At the r²SCAN level, a (001)-oriented surface of Al3MgNi [P4/mmm, no. 123] (ISPIN = 1) shows a surface energy of 1.02 J/m².